Q: What does SevenNet-0 (machine-learned potential) give for Al2InScO6 (R3) (-1.5% strain applied along the [0001] axis)?
A: The energy relative to the unstrained cell is 1.395 meV/atom and the uniaxial stress, positive in tension is -2.892 GPa.

Task: estimate the MACE-MPA-0 (machine-learned potential) result for orthorhombic AlAgO2 (+1.2% biaxial strain parallel to (010)).
Answer: energy relative to the unstrained cell 1.403 meV/atom and mean in-plane stress, positive in tension 1.425 GPa

Task: estimate the GFN1-xTB (tight binding) result for a 2D form of MoWS4 (+1.5% in-plane uniaxial strain perpendicular to the shortest lattice vector).
Answer: energy relative to the unstrained cell 1.935 meV/atom and uniaxial stress, positive in tension 1.340 N/m

Task: estimate the r²SCAN result for Ge8Se3Te5 (Cm) (+3% biaxial strain in the (001) plane).
Answer: energy relative to the unstrained cell 6.968 meV/atom and mean in-plane stress, positive in tension 1.427 GPa

Q: What does MEAM (force field) give for MnCo7 (P4/mmm) (-1% biaxial strain in the (110) plane)?
A: The energy relative to the unstrained cell is 2.509 meV/atom and the mean in-plane stress, positive in tension is -3.687 GPa.

Q: What does PBEsol+D3(BJ) give for cubic AlLaO3 (+1.6% biaxial strain in (001), no Poisson relaxation)?
A: The energy relative to the unstrained cell is 8.253 meV/atom and the mean in-plane stress, positive in tension is 7.438 GPa.

Q: What does rigid-ion Morse (force field) give for ZrSi2O6 (C222) (-2% strain applied along the [100] axis)?
A: The energy relative to the unstrained cell is 2.069 meV/atom and the uniaxial stress, positive in tension is -1.842 GPa.

Q: What does PBEsol give for Li2PNO2 (Cmc21) (+1% biaxial strain in the (010) plane)?
A: The energy relative to the unstrained cell is 0.954 meV/atom and the mean in-plane stress, positive in tension is 2.010 GPa.

Task: estimate the SCAN result for wurtzite SiGe (+4.5% biaxial strain parallel to (0001)).
Answer: energy relative to the unstrained cell 51.38 meV/atom and mean in-plane stress, positive in tension 8.280 GPa

Task: estimate the Stillinger-Weber (force field) result for ZnHgTe2 (R3m) (+1.2% biaxial strain parallel to (11-20)).
Answer: energy relative to the unstrained cell 2.016 meV/atom and mean in-plane stress, positive in tension 0.875 GPa

Q: What does PET-MAD-S 1.6 (machine-learned potential) give for SiGe2C (P-4m2) (+1.5% strain applied along the [100] axis)?
A: The energy relative to the unstrained cell is 1.749 meV/atom and the uniaxial stress, positive in tension is 2.349 GPa.

Task: estimate the GFN1-xTB (tight binding) result for GeSi3 (R3m) (-1.5% biaxial strain in the (0001) plane).
Answer: energy relative to the unstrained cell 5.686 meV/atom and mean in-plane stress, positive in tension -2.741 GPa

Q: What does PBEsol give for Ga7As6Sb (I-4m2) (-0.8% biaxial strain parallel to (001))?
A: The energy relative to the unstrained cell is 1.145 meV/atom and the mean in-plane stress, positive in tension is -0.899 GPa.

Task: estimate the rigid-ion Morse (force field) result for SnSiO4 (Cmmm) (-0.5% biaxial strain in the (010) plane).
Answer: energy relative to the unstrained cell 1.109 meV/atom and mean in-plane stress, positive in tension -3.553 GPa

Q: What does MACE-MPA-0 (machine-learned potential) give for HfCoNiSi2 (I-4m2) (+3% uniaxial strain along [001])?
A: The energy relative to the unstrained cell is 6.396 meV/atom and the uniaxial stress, positive in tension is 5.086 GPa.

Task: estimate the PET-OMat-S (machine-learned potential) result for GaAg2Tb (Fm-3m) (-0.8% strain applied along the [001] axis).
Answer: energy relative to the unstrained cell 0.058 meV/atom and uniaxial stress, positive in tension -0.116 GPa